Calculated properties

Task: estimate the BLYP+U result for CuAlC4N4 [P-43m, no. 215].
Answer: mean clamped-ion dielectric constant 2.511, n_avg (long-wavelength limit, mean over directions) 1.585 and extraordinary minus ordinary refractive index 0.000

Task: estimate the r2SCAN+D4 result for La3NOS2 [C2/m].
Answer: mean clamped-ion dielectric constant 5.592 and n_avg (long-wavelength limit, mean over directions) 2.365

Task: estimate the DFT-r2SCAN result for K6Au2Se3S [R3].
Answer: mean clamped-ion dielectric constant 3.491, n_avg (long-wavelength limit, mean over directions) 1.868 and extraordinary minus ordinary refractive index 0.360

Task: estimate the DFT-PBEsol result for Fr2Ga2P2O [C2/m, no. 12] (remark: doubtful).
Answer: mean clamped-ion dielectric constant 6.924 and n_avg (long-wavelength limit, mean over directions) 2.631

Q: What does DFT-PBEsol give for SrSnSe2 [R-3m, no. 166] (remark: doubtful)?
A: The mean clamped-ion dielectric constant is 9.543 and the n_avg (long-wavelength limit, mean over directions) is 3.089.

Task: estimate the PBEsol+U result for NaCaAsO4 [I-4, no. 82].
Answer: mean clamped-ion dielectric constant 2.521, n_avg (long-wavelength limit, mean over directions) 1.588 and extraordinary minus ordinary refractive index 0.069

Q: What does r2SCAN+D3(BJ)-ATM give for GeBiTe3 [R-3, no. 148] (remark: doubtful)?
A: The mean clamped-ion dielectric constant is 14.39 and the n_avg (long-wavelength limit, mean over directions) is 3.793.

Task: estimate the DFT-PBEsol result for Ga3AlN4 [Pm, no. 6].
Answer: mean clamped-ion dielectric constant 5.506 and n_avg (long-wavelength limit, mean over directions) 2.346

Task: estimate the DFT-r2SCAN result for Lu3InC6N12 [R3, no. 146].
Answer: mean clamped-ion dielectric constant 3.673, n_avg (long-wavelength limit, mean over directions) 1.917 and extraordinary minus ordinary refractive index 0.551

Task: estimate the DFT-PBEsol result for BaSrCa3O5 [Cm, no. 8].
Answer: mean clamped-ion dielectric constant 4.009 and n_avg (long-wavelength limit, mean over directions) 2.002

Task: estimate the N12 result for CaMgTl2Br3Cl3 [P1] (remark: doubtful: the cells may differ in a second way, such as a distortion that only some of them made, so their differences needn't come from the stated change).
Answer: mean clamped-ion dielectric constant 3.741

Task: estimate the BLYP result for chalcopyrite GaAlP2.
Answer: mean clamped-ion dielectric constant 9.319 and n_avg (long-wavelength limit, mean over directions) 3.053

Q: What does DFT-r2SCAN give for La2S2Se [Immm]?
A: The mean clamped-ion dielectric constant is 5.198 and the n_avg (long-wavelength limit, mean over directions) is 2.280.

Task: estimate the DFT-PBEsol result for Ca2SnTe3 [Immm, no. 71] (+2% [010] uniaxial strain) (remark: doubtful).
Answer: mean clamped-ion dielectric constant 11.99 and n_avg (long-wavelength limit, mean over directions) 3.462

Task: estimate the DFT-PBEsol result for TiGeO4 [F-43m, no. 216].
Answer: mean clamped-ion dielectric constant 2.653, n_avg (long-wavelength limit, mean over directions) 1.629 and extraordinary minus ordinary refractive index 0.000

Task: estimate the DFT-PBEsol result for Ca2AsH [P-3m1, no. 164] (remark: doubtful).
Answer: mean clamped-ion dielectric constant 7.139 and n_avg (long-wavelength limit, mean over directions) 2.672

Q: What does DFT-PBEsol give for CsBr [P63/mmc]?
A: The mean clamped-ion dielectric constant is 2.671, the n_avg (long-wavelength limit, mean over directions) is 1.634 and the extraordinary minus ordinary refractive index is 0.027.
Experiment gives CsBr (8-coordinated Cs) a refractive index of 1.698 (at 589 nm). Experiment gives CsBr (Pm-3m) an electronic permittivity of 2.78.

Task: estimate the DFT-PBEsol result for Ca2AuN [R-3m, no. 166] (remark: doubtful).
Answer: mean clamped-ion dielectric constant 14.36 and n_avg (long-wavelength limit, mean over directions) 3.789

Q: What does DFT-PBEsol give for SrPbCl4 [R-3m, no. 166] ((1+1) SL)?
A: The mean clamped-ion dielectric constant is 3.871, the lattice thermal conductivity (κxx + κyy + κzz)/3 at room temperature is 1.056 W/m-K, the phonon thermal conductivity κph in the plane normal to c at room temperature is 1.087 W/m-K, the phonon thermal conductivity along the c-axis at room temperature is 0.996 W/m-K, the orientation-averaged phonon thermal conductivity at room temperature for isotopically pure material is 1.058 W/m-K and the n_avg (long-wavelength limit, mean over directions) is 1.968.

Q: What does r2SCAN+D3(BJ)-ATM give for RbCdBiI6 [P312, no. 149] (pressurized to 6 GPa)?
A: The mean clamped-ion dielectric constant is 5.156, the n_avg (long-wavelength limit, mean over directions) is 2.271 and the extraordinary minus ordinary refractive index is -0.090.

Q: What does DFT-PBEsol give for BaMg2SbBi [P3m1, no. 156] (remark: doubtful)?
A: The mean clamped-ion dielectric constant is 11.80, the lattice thermal conductivity (κxx + κyy + κzz)/3 at room temperature is 4.314 W/m-K, the phonon thermal conductivity κph in the plane normal to c at room temperature is 4.585 W/m-K, the phonon thermal conductivity along the c-axis at room temperature is 3.772 W/m-K, the orientation-averaged phonon thermal conductivity at room temperature for isotopically pure material is 4.364 W/m-K and the n_avg (long-wavelength limit, mean over directions) is 3.435.

Q: What does DFT-PBEsol give for Mg3Zr2TiN6 [C2/m, no. 12]?
A: The mean clamped-ion dielectric constant is 9.770 and the n_avg (long-wavelength limit, mean over directions) is 3.126.

Q: What does DFT-PBEsol give for CsK2Au3Bi2 [R-3m] (on the lattice of CsRb2Au3Bi2) (remark: doubtful)?
A: The mean clamped-ion dielectric constant is 11.18 and the n_avg (long-wavelength limit, mean over directions) is 3.343.

Q: What does DFT-PBEsol give for BeInAlSe4 [I-4, no. 82]?
A: The mean clamped-ion dielectric constant is 7.129, the n_avg (long-wavelength limit, mean over directions) is 2.670 and the extraordinary minus ordinary refractive index is -0.034.